Computed values

La2GaAl2Sn [Imm2]
functional: r2SCAN
ρ$_{calc}$: 5.598 g/cm³
mean distance to the closest neighbouring atom: 2.792 Å

monoclinic ordered Hf$_{0.5}$Zr$_{0.5}$Ga [P2$_1$/c]
functional: r2SCAN
ρ$_{calc}$: 9.054 g/cm³
mean distance to the closest neighbouring atom: 2.654 Å
lattice constant a: 5.442 Å
b lattice parameter: 5.442 Å
c: 10.49 Å
lattice angle β of the conventional cell: 105.0 °

trigonal Ta$_4$Al$_2$CN [P312]
functional: r2SCAN
ρ$_{calc}$: 11.91 g/cm³
mean distance to the closest neighbouring atom: 2.345 Å
lattice constant a: 5.233 Å
c: 14.18 Å

rhombohedral LaAlS$_3$ [R$\bar{3}$c]
functional: r2SCAN
ρ$_{calc}$: 4.253 g/cm³
mean distance to the closest neighbouring atom: 2.489 Å
lattice constant a: 6.754 Å
c: 15.54 Å
average nearest-neighbor distance at the 2-coordinate S site: 2.403 Å

Be2HgZnS4 [Cm]
functional: HSE06
ρ$_{calc}$: 4.666 g/cm³
mean distance to the closest neighbouring atom: 2.182 Å
lattice constant a: 12.53 Å
b lattice parameter: 3.692 Å
c: 6.438 Å
lattice angle β of the conventional cell: 99.71 °

monoclinic BePbHgSe$_3$ [Cm]
functional: HSE06
ρ$_{calc}$: 6.677 g/cm³
mean distance to the closest neighbouring atom: 2.420 Å
lattice constant a: 13.72 Å
b lattice parameter: 4.039 Å
c: 6.328 Å
lattice angle β of the conventional cell: 111.9 °

tetragonal TiCoNiAl [P4$_2$22]
functional: PBEsol
ρ$_{calc}$: 6.528 g/cm³
mean distance to the closest neighbouring atom: 2.477 Å
lattice constant a: 5.765 Å
c: 5.892 Å

tetragonal Ni$_3$P$_2$ [P$\bar{4}$m2]
functional: r2SCAN
ρ$_{calc}$: 6.563 g/cm³
mean distance to the closest neighbouring atom: 2.193 Å
lattice constant a: 3.227 Å
c: 5.784 Å
avg. 1NN shell distance (Ni site): 2.292 Å

orthorhombic Ta$_2$Pt$_2$GeSi [Pmc2$_1$]
functional: r2SCAN
ρ$_{calc}$: 15.20 g/cm³
mean distance to the closest neighbouring atom: 2.482 Å
lattice constant a: 3.823 Å
b lattice parameter: 7.513 Å
c: 6.486 Å
average nearest-neighbor distance at the 4-coordinate Pt site: 2.465 Å

Ta7Co [Im-3m]
functional: r2SCAN
ρ$_{calc}$: 16.18 g/cm³
mean distance to the closest neighbouring atom: 2.806 Å
lattice constant a: 6.480 Å
average nearest-neighbor distance at the 8-coordinate Ta site: 2.806 Å

cubic Ba$_2$MgSeO$_6$ [Fm$\bar{3}$m], -2.4% (001) biaxial strain
functional: r2SCAN
ρ$_{calc}$: 6.379 g/cm³
mean distance to the closest neighbouring atom: 2.034 Å
shortest Mg nearest-neighbour distance: 2.068 Å
largest Mg–ligand distance in the first coordination shell: 2.248 Å
ε$_⊥$ (normal to the (001) plane): 2.590 %

monoclinic Ca$_2$CPNIBr [Pm]
functional: r2SCAN
ρ$_{calc}$: 3.027 g/cm³
mean distance to the closest neighbouring atom: 2.227 Å
lattice constant a: 8.516 Å
b lattice parameter: 4.235 Å
c: 10.47 Å
lattice angle β of the conventional cell: 91.36 °